Calculated properties

a free-standing (-111) film of 5 cation layers cut from monoclinic (P21/c) HfO2 (with 4 H2O taken up on each face per 44 Å² cell) was studied in one-shot HSE06 on r2SCAN+rVV10 orbitals and geometries (remark: not checked against measurements), where its energy relative to the bulk monoclinic (P21/c) phase and free H2O at 0 K equals -82.3 meV per cation.